Compound	Space group	Method	Net moment [μB/atom]
barium nickel oxide Ba2NiO4	#227	DFT-PBEsol	0.57